At the r2SCAN meta-GGA level, Sc2ZrGa4 in Immm, no. 71 shows a mean Bader basin volume (Sc) of 12.6 Å³, a mean Bader basin volume (Zr) of 16.6 Å³ and a mean Bader basin volume (Ga) of 22.6 Å³. At the r2SCAN meta-GGA level, CaRh4In6 in I-42m, no. 121 shows a mean Bader basin volume (Ca) of 15.1 Å³, a mean Bader basin volume (Rh) of 21.5 Å³ and a mean Bader basin volume (In) of 22.6 Å³. At the r2SCAN+rVV10 level, Fr2KGaCl6 in Fm-3m, no. 225 shows a mean Bader basin volume (Fr) of 42.5 Å³, a mean Bader basin volume (K) of 19.2 Å³, a mean Bader basin volume (Ga) of 8.9 Å³ and a mean Bader basin volume (Cl) of 31.6 Å³. According to r2SCAN meta-GGA, Hf2CN in R-3m has a mean Bader basin volume (Hf) of 11.0 Å³, a mean Bader basin volume (C) of 13.6 Å³ and a mean Bader basin volume (N) of 12.6 Å³. At the r2SCAN+U level, Sr4NiSb3O12 in Im-3m, no. 229 shows a mean Bader basin volume (Sr) of 16.7 Å³, a mean Bader basin volume (Ni) of 8.8 Å³, a mean Bader basin volume (Sb) of 9.2 Å³ and a mean Bader basin volume (O) of 13.5 Å³. At the r2SCAN meta-GGA level, HoPdGe in Imm2, no. 44 shows a mean Bader basin volume (Ho) of 15.9 Å³, a mean Bader basin volume (Pd) of 21.4 Å³ and a mean Bader basin volume (Ge) of 20.0 Å³. According to r2SCAN+rVV10, AgTe2S4 in C2/m, no. 12 has a mean Bader basin volume (Ag) of 23.8 Å³, a mean Bader basin volume (Te) of 22.5 Å³ and a mean Bader basin volume (S) of 28.0 Å³. According to r2SCAN meta-GGA, ScNi5P2 in Immm has a mean Bader basin volume (Sc) of 10.7 Å³, a mean Bader basin volume (Ni) of 11.6 Å³ and a mean Bader basin volume (P) of 14.2 Å³. According to r2SCAN meta-GGA, CsAl(SO4)2 in P-3m1 has a mean Bader basin volume (Cs) of 35.6 Å³, a mean Bader basin volume (Al) of 3.1 Å³, a mean Bader basin volume (S) of 3.4 Å³ and a mean Bader basin volume (O) of 15.8 Å³. According to r2SCAN meta-GGA, La4Zn3Ge in P4/mmm, no. 123 has a mean Bader basin volume (La) of 25.2 Å³, a mean Bader basin volume (Zn) of 27.8 Å³ and a mean Bader basin volume (Ge) of 28.7 Å³. At the r2SCAN meta-GGA level, La12Fe3In2 in I4/mmm, no. 139 shows a mean Bader basin volume (La) of 31.1 Å³, a mean Bader basin volume (Fe) of 27.3 Å³ and a mean Bader basin volume (In) of 45.2 Å³. According to r2SCAN meta-GGA, ZrIrPtZn in I-4m2, no. 119 has a mean Bader basin volume (Zr) of 11.8 Å³, a mean Bader basin volume (Ir) of 20.3 Å³, a mean Bader basin volume (Pt) of 19.9 Å³ and a mean Bader basin volume (Zn) of 11.6 Å³. At the r2SCAN meta-GGA level, SrIrIn3Ga in Pmma shows a mean Bader basin volume (Sr) of 20.0 Å³, a mean Bader basin volume (Ir) of 24.4 Å³, a mean Bader basin volume (In) of 24.6 Å³ and a mean Bader basin volume (Ga) of 20.8 Å³. According to r2SCAN+rVV10, Sc3Te4 in Cmmm, no. 65 has a mean Bader basin volume (Sc) of 12.0 Å³ and a mean Bader basin volume (Te) of 40.1 Å³. According to r2SCAN meta-GGA, Lu2In in P6_3/mmc, no. 194 has a mean Bader basin volume (Lu) of 19.8 Å³ and a mean Bader basin volume (In) of 38.2 Å³. At the r2SCAN meta-GGA level, Y2HfP3 in I4/mmm, no. 139 shows a mean Bader basin volume (Y) of 14.4 Å³, a mean Bader basin volume (Hf) of 14.4 Å³ and a mean Bader basin volume (P) of 27.5 Å³. At the r2SCAN meta-GGA level, Li14Mn2S9 in P-3, no. 147 shows a mean Bader basin volume (Li) of 3.6 Å³, a mean Bader basin volume (Mn) of 13.7 Å³ and a mean Bader basin volume (S) of 38.4 Å³. At the r2SCAN meta-GGA level, La3Ni7Rh2 in R-3m shows a mean Bader basin volume (La) of 19.4 Å³, a mean Bader basin volume (Ni) of 13.9 Å³ and a mean Bader basin volume (Rh) of 16.7 Å³. At the r2SCAN meta-GGA level, Ti2PSe in R3m shows a mean Bader basin volume (Ti) of 10.3 Å³, a mean Bader basin volume (P) of 21.3 Å³ and a mean Bader basin volume (Se) of 24.3 Å³. At the r2SCAN meta-GGA level, YNbGe in I4/mmm shows a mean Bader basin volume (Y) of 17.1 Å³, a mean Bader basin volume (Nb) of 18.3 Å³ and a mean Bader basin volume (Ge) of 27.9 Å³. According to r2SCAN meta-GGA, La2Ir3Sn5 in Cmc2_1, no. 36 has a mean Bader basin volume (La) of 21.1 Å³, a mean Bader basin volume (Ir) of 25.1 Å³ and a mean Bader basin volume (Sn) of 21.1 Å³. According to r2SCAN+rVV10, Cs2YScTe4 in P2/m, no. 10 has a mean Bader basin volume (Cs) of 39.1 Å³, a mean Bader basin volume (Y) of 16.5 Å³, a mean Bader basin volume (Sc) of 12.4 Å³ and a mean Bader basin volume (Te) of 47.6 Å³. At the r2SCAN meta-GGA level, Sc2Au6In in C2/m shows a mean Bader basin volume (Sc) of 10.4 Å³, a mean Bader basin volume (Au) of 21.7 Å³ and a mean Bader basin volume (In) of 16.4 Å³. At the r2SCAN+rVV10 level, OsClF3 in P-1, no. 2 shows a mean Bader basin volume (Os) of 12.3 Å³, a mean Bader basin volume (Cl) of 27.4 Å³ and a mean Bader basin volume (F) of 14.2 Å³.